Simulation summary

Crystal; Symmetry; Case; Functional; Remark; Ionisation energy [eV]
Sc2S2BrI; -; atomically thin sheet; r2SCAN; doubtful; 6.54
Mg2ZnS2Se; Cmc2_1; (1 1 0) slab, 18.0 Å slab; PBEsol; -; 6.38
Hg5SeTe4; I-4; (1 0 0) slab, 15.3 Å slab; HSE06; -; 5.59
HfZrO4; Pc; (0 1 0) slab, 5.0 Å slab; PBE0@PBE; -; 8.78
CsK2CdF5; Immm; (1 0 0) slab, 8.7 Å slab; HSEsol; -; 7.11
CsNaZnS2; -; (001)-oriented slab, ~8 Å thick, indexed on the ordered crystal's axes; PBEsol+D3(BJ); -; 4.37
MgBeSe2; Cm; (0 1 0) slab, 7.7 Å slab; r2SCAN; -; 6.33
SrPb2F6; Immm; (0 0 1) slab, 18.6 Å slab; rev-vdW-DF2; -; 6.29